Calculated properties

* V_O near the a-HfO2/a-InGa3Zn2O8 interface, at a depth of 0.1 Å in amorphous HfO2 from interface 2, with 2 Hf, 1 In and 1 Zn nearest neighbors: HSE06 (remark: one site in one model) net spin moment, q = 0 0.00 Bohr magnetons, d_min(Zn-In) across the vacancy, q = 0 2.63 Å
* SiO2 on (110) silicon, Si dangling bond (backed by three Si, a centre of the Pb family) near the interface, distance from interface 1 into the Si: 1.0 Å: HSE06 (remark: one site in one model) net spin moment, q = +1 0.00 Bohr magnetons, closest-neighbor bond length of the Si atom, to another Si, charge state +1 2.316 Å, q_IAO(Si), charge state +1 0.13 e
* a Si dangling bond (backed by two Ge and one Si) with added F near the interface of HfO2/SiO2 on Si0.75Ge0.25(001) strained to Si, 0.6 Å into the Si0.75Ge0.25 from interface 4, the lower (001) face of Si0.75Ge0.25 against SiO2: HSE06 (remark: one site in one model) net spin moment, q = 0 0.00 Bohr magnetons, shortest bond length of the F atom, to Si, charge state 0 1.611 Å, q_IAO(F), charge state 0 -0.53 e
* interstitial H near the interface of nitrided SiO2 on 4H-SiC(11-20), 5.3 Å into the 4H-SiC from interface 2, bonded to 1 C + 1 Si at charge +1, bonded to 4 Si at charge -1: HSE06 (remark: one site in one model) net spin moment, q = +1 0.00 Bohr magnetons, shortest bond length of the H atom, to C, charge state +1 1.11 Å, q_IAO(H), charge state +1 0.26 e
* interstitial H near the Si3N4/Si(001) interface, 0.5 Å into the Si from interface 1, bonded to 1 N at charge +1, bonded to 1 Si at charge -1: HSE06 (remark: one site in one model; its depth differs with its charge) net spin moment, q = +1 0.00 Bohr magnetons, shortest bond length of the H atom, to N, charge state +1 1.021 Å, q_IAO(H), charge state +1 0.33 e
* interstitial O near the interfaces of the HfO2/SiO2/Si(110) structure, 0.7 Å into the amorphous SiO2 from interface 3, the second interface of SiO2 with HfO2, bonded to 1 Hf + 1 O at charge 0, bonded to 3 Hf at charge -2: HSE06 (remark: one site in one model) net spin moment, q = -1 1 Bohr magnetons, shortest bond length of the O atom, to Hf, charge state -1 2.112 Å, q_IAO(O), charge state -1 -0.53 e, largest Hirshfeld atomic magnetic moment, on O, in charge state -1 0.74 Bohr magnetons
* V_O + N near the interface of a-HfO2 on a-In3GaZn2O8, a-HfO2 side of interface 1, d = 0.1 Å: HSE06 (remark: one site in one model) net spin moment, q = +2 1 Bohr magnetons, shortest bond length of the N atom, to O, charge state +2 1.371 Å, q_IAO(N), charge state +2 -0.47 e, largest Hirshfeld atomic magnetic moment, on N, in charge state +2 0.61 Bohr magnetons
* V_O + N near the interface of a-Al2O3 on a-In3GaZn2O8, a-In3GaZn2O8 side of interface 1, d = 0.4 Å: HSE06 (remark: one site in one model; the passivant doesn't stay bonded at the defect) net spin moment, q = +2 3 Bohr magnetons, q_IAO(N), charge state +2 -0.02 e, largest Hirshfeld atomic magnetic moment, on N, in charge state +2 2.53 Bohr magnetons